| crystal | space group | case | method | remark | result | measured |
|---|---|---|---|---|---|---|
| HfZr2Cu | #123 | - | PET-OMat-S (machine-learned potential) | - | incompressibility 105 GPa | - |
| Mg4CdZnO6 | Pm | - | DFT-HSE06 | - | avg. distance from Mg to its 4 NNs 1.977 angstrom; avg. distance from Cd to its 4 NNs 2.159 angstrom | - |
| Bi2Te5 | #12 | - | r2SCAN+SOC | - | N(E) within ~0.2 eV of EF 0.121 states/eV per atom | - |
| ScPt2Cd | #119 | - | DFT-PBEsol | - | electrical resistivity at 300 K 9.4 μΩ cm | - |
| Au3Zn2 | #139 | - | r2SCAN+SOC | - | N(E) within ~0.2 eV of EF 0.246 states/eV per atom | - |
| NaCl | P42/mnm | - | DFT-PBEsol | - | average high-frequency dielectric constant 2.065; isotropically averaged refractive index n(λ → ∞) 1.437; Δn (ne − no) -0.001 | NaCl (cubic, Fm-3m): electronic permittivity 2.25; NaCl (halite, Fm-3m): refractive index 1.5443 (at 589 nm, 291 K) |
| NiCrF6 | #148 | on the lattice of NiMoF6 | PBEsol0 | - | calculated VBM–CBM gap 3.43 eV | - |
| ordered TlGaS1.5Te0.5 | #156 | - | MACE-MPA-0+D3(BJ) (machine-learned potential) | without LO-TO splitting | top zone-centre optical mode 274 1/cm | - |
| LaRh2B2C | #139 | - | DFT-HSE06 | without LO-TO splitting | top zone-centre optical mode 1234 1/cm | - |
| Rb2LaBiTe4 | #10 | - | r2SCAN+D4 | - | V/N 39.9 Å^3/atom | - |
| Zr2N | #164 | - | TM | - | V/N 16.3 Å^3/atom | - |
| PdPt5Ag2 | Immm | +1.6% uniaxial strain along [001] | PET-OMat-S (machine-learned potential) | - | lowest q = 0 optical phonon frequency ν_opt (minus sign if imaginary) 64.13 1/cm | - |
| Sn4Ge7Si | #156 | -3% biaxial strain in the (0001) plane | DFT-PBEsol | doubtful | strain energy 19.48 meV per atom | - |
| In2N | #166 | on the lattice of Sc2N | DFT (LDA) | - | N(E) within ~0.2 eV of EF 0.283 states/eV per atom | - |
| Ge2Sn4SiC | #38 | - | DFT-r2SCAN | without LO-TO splitting | top zone-centre optical mode 488 1/cm | - |
| ordered Hg0.5Zn0.5Se | #160 | - | HSE12s | - | V/N 26.2 Å^3/atom | - |